Calculations on one N atom on free-standing graphene with a six-atom hole (one ring) whose 6 rim atoms each carry one H with r2SCAN+rVV10 (remark: bonds of the sheet break open) yield a ZPE correction to E$_a$ for passing through the sheet, from the adsorbed configuration of -0.01 eV.
With r2SCAN+rVV10, we obtain for one Br atom on free-standing graphene with a divacancy whose 4 rim atoms each carry one H (remark: the atom probably desorbs more easily than it passes) a ZPE correction to E$_a$ for passing through the sheet, from the adsorbed configuration of 0.01 eV.